When a-C:H (36% H) containing one added Na atom (charge: 0, configurational average over supercells) is calculated with PBEsol on r2SCAN geometries (remark: not checked against measurements; the glass is a bond-switching model; charge or spin leaves the guest in some cells), the activation barrier for moving 10 Å from the ground-state site is 1.11 eV.
When an extra Zn atom in phosphosilicate glass with one P to eight Si (charge 0, mean over cells) is calculated with PBEsol on r2SCAN geometries (remark: not checked against measurements; the glass is a bond-switching model; an electronic state is unsure), the activation barrier for moving 10 Å from the ground-state site is 1.80 eV.
We ran DD-PBE0 on r2SCAN geometries on an excess In atom dissolved in fluorosilicate glass (SiOF) at 7% F (charge: +1, configurational average over supercells) (remark: not checked against measurements; the glass is a bond-switching model) and found that its activation barrier for moving 10 Å from the ground-state site is 1.21 eV.
We ran HSE06 on r2SCAN geometries on ruthenium interstitial in amorphous HfSiO₄ (charge: 0, configurational average over supercells) (remark: not checked against measurements; a learned potential made the glass; an electronic state is unsure) and found that its activation barrier for moving 10 Å from the ground-state site is 1.62 eV.
When an extra Ru atom in amorphous Zn2SiO4 (charge +2, mean over cells) is calculated with DD-PBE0 on r2SCAN geometries (remark: not checked against measurements; a learned potential made the glass; a lower path may be missing), the activation barrier for moving 10 Å from the ground-state site is 3.12 eV.
We ran r2SCAN+rVV10 on r2SCAN geometries on Ag dissolved interstitially in a-Si:H with 10% H (charge: +1, configurational average over supercells) (remark: not checked against measurements; a learned potential made the glass) and found that its activation barrier for moving 10 Å from the ground-state site is 1.15 eV.
We ran r2SCAN meta-GGA on an extra Mo atom in amorphous Ga2O3 (charge +4, mean over cells) (remark: not checked against measurements; a learned potential made the glass; a saddle is unconfirmed; a lower path may be missing) and found that its activation barrier for moving 10 Å from the ground-state site is 5.24 eV.
When an extra Ir atom in organosilicate glass (SiCOH) with two methyl groups to three Si (charge +1, mean over cells) is calculated with r2SCAN+rVV10 on r2SCAN geometries (remark: not checked against measurements; the glass is a bond-switching model; a saddle is unconfirmed; a lower path may be missing), the activation barrier for moving 10 Å from the ground-state site is 3.23 eV.
When one Co interstitial in hydrogenated amorphous silicon carbide, a-SiC:H, at 42% H (charge: 0, configurational average over supercells) is calculated with PBEsol on r2SCAN geometries (remark: not checked against measurements; the glass is a bond-switching model; a lower path may be missing), the activation barrier for moving 10 Å from the ground-state site is 2.24 eV.
We ran DD-PBE0 on r2SCAN geometries on aluminum interstitial in amorphous LaAlO₃ (charge: +1, configurational average over supercells) (remark: not checked against measurements; a learned potential made the glass; a saddle is unconfirmed) and found that its activation barrier for moving 10 Å from the ground-state site is 3.36 eV.
When rubidium interstitial in methylated silica glass (SiCOH) with two methyls per three silicon atoms (charge: +1, configurational average over supercells) is calculated with r2SCAN+rVV10 on r2SCAN geometries (remark: not checked against measurements; the glass is a bond-switching model), the activation barrier for moving 10 Å from the ground-state site is 0.87 eV.
We ran r2SCAN meta-GGA on lanthanum interstitial in amorphous LaAlO₃ (charge: +3, configurational average over supercells) (remark: not checked against measurements; a learned potential made the glass) and found that its activation barrier for moving 10 Å from the ground-state site is 4.09 eV.
We ran r2SCAN meta-GGA on magnesium interstitial in amorphous Al₂SiO₅ (charge: +2, configurational average over supercells) (remark: not checked against measurements; a learned potential made the glass; a lower path may be missing) and found that its activation barrier for moving 10 Å from the ground-state site is 2.08 eV.
We ran r2SCAN+rVV10 on r2SCAN geometries on an extra Sr atom in fluorosilicate glass (SiOF) with 7% F (charge +2, mean over cells) (remark: not checked against measurements; the glass is a bond-switching model) and found that its activation barrier for moving 10 Å from the ground-state site is 0.96 eV.
When an extra Ru atom in hydrogenated amorphous silicon, with 10% H (charge +1, mean over cells) is calculated with r2SCAN meta-GGA (remark: not checked against measurements; a learned potential made the glass; a saddle is unconfirmed; a lower path may be missing; charge or spin leaves the guest in some cells), the activation barrier for moving 10 Å from the ground-state site is 2.18 eV.
When potassium interstitial in amorphous La₂O₃ (charge: +1, configurational average over supercells) is calculated with HSE06 on r2SCAN geometries (remark: not checked against measurements; a learned potential made the glass; a lower path may be missing; a saddle is unconfirmed), the activation barrier for moving 10 Å from the ground-state site is 3.24 eV.
We ran r2SCAN+rVV10 on r2SCAN geometries on magnesium interstitial in amorphous In₂O₃ (charge: +2, configurational average over supercells) (remark: not checked against measurements; a learned potential made the glass) and found that its activation barrier for moving 10 Å from the ground-state site is 2.04 eV.
When an extra aluminum atom in a borosilicate glass with four B to 15 Si atoms (charge: +1, configurational average over supercells) is calculated with DD-PBE0 on r2SCAN geometries (remark: not checked against measurements; the glass is a bond-switching model), the activation barrier for moving 10 Å from the ground-state site is 2.78 eV.
We ran r2SCAN meta-GGA on an extra La atom in organosilicate glass (SiCOH) with CH₂ as a quarter of its bridges (charge: +1, configurational average over supercells) (remark: not checked against measurements; the glass is a bond-switching model; a lower path may be missing; a saddle is unconfirmed) and found that its activation barrier for moving 10 Å from the ground-state site is 2.72 eV.
When aluminum interstitial in amorphous Nb₂O₅ (charge: +3, configurational average over supercells) is calculated with DD-PBE0 on r2SCAN geometries (remark: not checked against measurements; a learned potential made the glass), the activation barrier for moving 10 Å from the ground-state site is 2.06 eV.
We ran PBEsol on r2SCAN geometries on lithium interstitial in amorphous Al₂SiO₅ (charge: +1, configurational average over supercells) (remark: not checked against measurements; a learned potential made the glass) and found that its activation barrier for moving 10 Å from the ground-state site is 1.39 eV.
When cesium interstitial in methylated silica glass (SiCOH) with two methyls per three silicon atoms (charge: +1, configurational average over supercells) is calculated with r2SCAN+rVV10 on r2SCAN geometries (remark: not checked against measurements; the glass is a bond-switching model), the activation barrier for moving 10 Å from the ground-state site is 0.94 eV.
We ran r2SCAN+rVV10 on r2SCAN geometries on La dissolved interstitially in a-Si:H with 10% H (charge: +1, configurational average over supercells) (remark: not checked against measurements; a learned potential made the glass; a saddle is unconfirmed; a lower path may be missing; may be too low, as a lower state was found) and found that its activation barrier for moving 10 Å from the ground-state site is 2.84 eV.
When aluminum interstitial in amorphous CaMgSi₂O₆ (charge: +3, configurational average over supercells) is calculated with HSE06 on r2SCAN geometries (remark: not checked against measurements; a learned potential made the glass; a lower path may be missing), the activation barrier for moving 10 Å from the ground-state site is 4.03 eV.